First-principles data

Formula  Space group  Functional  Result
LiMnInCl4  P21/m  r²SCAN+U+rVV10  electron mass within layers 1.6 m_e; electron density of states mass 2.7 m_e; effective density of conduction states at 300 K 1.1e+20 per cm³; distance to the next conduction band of its spin 0.05 eV; hole mass 2.7 m_e; hole mass within layers 4.2 m_e
YHoSe₂Br₂  #25  r²SCAN+rVV10  electron mass within layers 0.98 m_e; electron density of states mass 1.6 m_e; effective density of conduction states at 300 K 4.9e+19 per cm³; distance to the next conduction band 0.04 eV; hole mass 0.79 m_e; hole mass within layers 0.53 m_e
SnPdS₄  #12  r²SCAN+rVV10  electron mass within layers 0.61 m_e; electron density of states mass 2.3 m_e; effective density of conduction states at 300 K 8.8e+19 per cm³; distance to the next conduction band 0.52 eV; hole mass 0.70 m_e; hole mass within layers 1.7 m_e
AuPdF₆  #2  DFT (r2SCAN)  electron mass within layers 2.5 m_e; electron density of states mass 6.3 m_e; effective density of conduction states at 300 K 4e+20 per cm³; distance to the next conduction band of its spin 0.85 eV; hole mass 1.9 m_e; hole mass within layers 1.2 m_e
C₂₄H₂₀N₂O₁₀Pb₂  #2  r²SCAN+rVV10  electron mass within layers 2.1 m_e; electron density of states mass 2.1 m_e; effective density of conduction states at 300 K 7.9e+19 per cm³; distance to the next conduction band 0.10 eV; hole mass 11 m_e; hole mass within layers 8.9 m_e
RhIrCl6  C2  r²SCAN+rVV10  electron mass within layers 5.0 m_e; electron density of states mass 5.7 m_e; effective density of conduction states at 300 K 3.4e+20 per cm³; distance to the next conduction band 0.10 eV; hole mass 2.9 m_e; hole mass within layers 2.6 m_e
C₇H₁₄ClN₁₀NdO₆  #2  r²SCAN+rVV10  electron mass within layers 18 m_e; electron density of states mass 9.2 m_e; effective density of conduction states at 300 K 7e+20 per cm³; distance to the next conduction band 0.00 eV; hole mass 26 m_e; hole mass within layers 28 m_e
Hg₂AgTlCl₈  #2  r²SCAN+rVV10  electron mass within layers 0.79 m_e; electron density of states mass 0.88 m_e; effective density of conduction states at 300 K 2.1e+19 per cm³; distance to the next conduction band 1.62 eV; hole mass 2.5 m_e; hole mass within layers 1.9 m_e
VYSe₄  #2  r²SCAN+rVV10  electron mass within layers 1.5 m_e; electron density of states mass 3.8 m_e; effective density of conduction states at 300 K 1.9e+20 per cm³; distance to the next conduction band 0.25 eV; hole mass 1.7 m_e; hole mass within layers 1.6 m_e
FeMn₅O₁₂  #12  r²SCAN+U+rVV10  electron mass within layers 1.5 m_e; electron density of states mass 1.9 m_e; effective density of conduction states at 300 K 6.4e+19 per cm³; distance to the next conduction band of its spin 0.03 eV; distance to the conduction bottom of the other spin 0.20 eV; hole mass 4.6 m_e
Cu2Mg3Cl8  C2/m  r²SCAN+rVV10  electron mass within layers 0.41 m_e; electron density of states mass 0.47 m_e; effective density of conduction states at 300 K 8.1e+18 per cm³; distance to the next conduction band 0.87 eV; hole mass 9.7 m_e; hole mass within layers 6.9 m_e
Tl₂CO₃  #12  r²SCAN+rVV10  electron mass within layers 0.47 m_e; electron density of states mass 0.98 m_e; effective density of conduction states at 300 K 2.4e+19 per cm³; distance to the next conduction band 0.93 eV; hole mass 1.3 m_e; hole mass within layers 1.0 m_e
NbTeSeI₂  #12  r²SCAN+rVV10  electron mass within layers 0.82 m_e; electron density of states mass 1.0 m_e; effective density of conduction states at 300 K 2.5e+19 per cm³; distance to the next conduction band 0.81 eV; hole mass 1.7 m_e; hole mass within layers 1.9 m_e
SnSiS3  P21/c  r²SCAN+rVV10  electron mass within layers 0.73 m_e; electron density of states mass 1.1 m_e; effective density of conduction states at 300 K 2.8e+19 per cm³; distance to the next conduction band 0.50 eV; hole mass 1.1 m_e; hole mass within layers 0.82 m_e
Cu2TiS3  P21/m  r²SCAN+rVV10  electron mass within layers 0.89 m_e; electron density of states mass 2.0 m_e; effective density of conduction states at 300 K 7.1e+19 per cm³; distance to the next conduction band 0.03 eV; hole mass 1.3 m_e; hole mass within layers 0.90 m_e
Bi₂OSe₂  #72  DFT (r2SCAN)  electron mass within layers 0.28 m_e; electron density of states mass 0.85 m_e; effective density of conduction states at 300 K 2e+19 per cm³; distance to the next conduction band 0.00 eV; hole mass 0.60 m_e; hole mass within layers 0.42 m_e
Tc₂MnO₈  #12  r²SCAN+rVV10  electron mass within layers 1.3 m_e; electron density of states mass 1.7 m_e; effective density of conduction states at 300 K 5.7e+19 per cm³; distance to the next conduction band of its spin 0.10 eV; hole mass 12 m_e; hole mass within layers 8.1 m_e
PbSrBr₄  #12  r²SCAN+rVV10  electron mass within layers 0.49 m_e; electron density of states mass 0.96 m_e; effective density of conduction states at 300 K 2.4e+19 per cm³; distance to the next conduction band 1.13 eV; hole mass 1.2 m_e; hole mass within layers 1.1 m_e
Bi2CuF12  P-1  r²SCAN+rVV10  electron mass within layers 2.4 m_e; electron density of states mass 3.8 m_e; effective density of conduction states at 300 K 1.9e+20 per cm³; distance to the next conduction band of its spin 0.62 eV; distance to the conduction bottom of the other spin 0.10 eV; hole mass 5.5 m_e
C₃H₇KN₈O₄  #2  r²SCAN+rVV10  electron mass within layers 22 m_e; electron density of states mass 15 m_e; effective density of conduction states at 300 K 1.5e+21 per cm³; distance to the next conduction band 0.00 eV; hole mass 7.1 m_e; hole mass within layers 6.6 m_e
claudetite II (As₂O₃)  -  r²SCAN+rVV10  electron mass within layers 0.82 m_e; electron density of states mass 1.8 m_e; effective density of conduction states at 300 K 6e+19 per cm³; distance to the next conduction band 0.24 eV; hole mass 1.7 m_e; hole mass within layers 1.6 m_e
HoBr3  C2/m  r²SCAN+rVV10  electron mass within layers 0.91 m_e; electron density of states mass 1.2 m_e; effective density of conduction states at 300 K 3.5e+19 per cm³; distance to the next conduction band 0.21 eV; hole mass 1.7 m_e; hole mass within layers 4.3 m_e
NaTiI4  P2/m  r²SCAN+U+rVV10  electron mass within layers 8.5 m_e; electron density of states mass 8.0 m_e; effective density of conduction states at 300 K 5.7e+20 per cm³; distance to the next conduction band of its spin 0.00 eV; distance to the conduction bottom of the other spin 0.64 eV; hole mass 2.8 m_e
MnGe₅Cl₁₂  #12  r²SCAN+U+rVV10  electron mass within layers 0.40 m_e; electron density of states mass 1.1 m_e; effective density of conduction states at 300 K 3.1e+19 per cm³; distance to the next conduction band of its spin 0.33 eV; distance to the conduction bottom of the other spin 0.00 eV; hole mass 2.5 m_e
ReHg₂Br₈  #12  r²SCAN+rVV10  electron mass within layers 19 m_e; electron density of states mass 12 m_e; effective density of conduction states at 300 K 1e+21 per cm³; distance to the next conduction band of its spin 0.00 eV; hole mass 2.9 m_e; hole mass within layers 7.8 m_e
Mg(NO3)2·2H2O  P21/c  r²SCAN+rVV10  electron mass within layers 6.7 m_e; electron density of states mass 4.8 m_e; effective density of conduction states at 300 K 2.6e+20 per cm³; distance to the next conduction band 0.05 eV; hole mass 9.7 m_e; hole mass within layers 8.6 m_e
C₂₆H₂₂Ag₂F₁₄O₄S₂  #2  r²SCAN+rVV10  electron mass within layers 7.2 m_e; electron density of states mass 8.3 m_e; effective density of conduction states at 300 K 6e+20 per cm³; distance to the next conduction band 0.00 eV; hole mass 2.3 m_e; hole mass within layers 1.6 m_e
InGeS₃  #12  r²SCAN+rVV10  electron mass within layers 0.27 m_e; electron density of states mass 0.67 m_e; effective density of conduction states at 300 K 1.4e+19 per cm³; distance to the next conduction band 0.36 eV; hole mass 1.2 m_e; hole mass within layers 0.94 m_e
TaIn₂Br₈  #2  r²SCAN+rVV10  electron mass within layers 0.26 m_e; electron density of states mass 1.2 m_e; effective density of conduction states at 300 K 3.3e+19 per cm³; distance to the next conduction band of its spin 0.36 eV; hole mass 1.1 m_e; hole mass within layers 0.74 m_e
USe₂Br₂  #2  r²SCAN+rVV10  electron mass within layers 28 m_e; electron density of states mass 14 m_e; effective density of conduction states at 300 K 1.4e+21 per cm³; distance to the next conduction band of its spin 0.00 eV; hole density of states mass 24 m_e; effective density of valence states at 300 K 2.9e+21 per cm³
C₁₄H₁₄MnN₁₀  #2  r²SCAN+rVV10  electron mass within layers 13 m_e; electron density of states mass 9.2 m_e; effective density of conduction states at 300 K 7e+20 per cm³; distance to the next conduction band of its spin 0.00 eV; hole density of states mass 12 m_e; effective density of valence states at 300 K 1.1e+21 per cm³
Mg2I3Br  C2/m  r²SCAN+rVV10  electron mass within layers 0.41 m_e; electron density of states mass 0.78 m_e; effective density of conduction states at 300 K 1.7e+19 per cm³; distance to the next conduction band 0.42 eV; hole mass 0.93 m_e; hole mass within layers 0.68 m_e